{"compound": "CoNi₂Au₆Ga₆", "space_group": "R3", "method": "BEEF-vdW", "remark": "doubtful: it includes the strain energy of another functional's geometry", "mixing energy relative to CoAu₂Ga₂ and NiAu₂Ga₂ in the P3m1 structure [meV/atom]": 4.856}